First-principles data

At the r²SCAN level, Ga-site Na at an a-type TED in gallium nitride (P63mc) (Burgers vector 1/3⟨11-20⟩, line along [0001], glide plane (1-100), core structure: 8 ring, one defect per 10.4 Å of line) shows a nearest-neighbor distance of Na at the dislocation core, charge state -1 of 2.34 Å, a Löwdin charge on Na at the dislocation core in charge state -1 of 0.79 e, a Hirshfeld moment on the Na atom at the dislocation core (q = -1) of 0.01 Bohr magnetons, a distance from the dislocation core center to the most stable site, q = -1 of 2.3 Å and a ΔV/V (Voronoi) of its most favorable site in the clean core (q = -1) of 15.6 %.